Calculated properties

crystal & method & energy from the start [eV] \\
\hline
Si: silicon with 2 B and 1 N added, and 2 Si removed, in charge state −1, structure c48f7f & DFT (r2SCAN) & -0.63 \\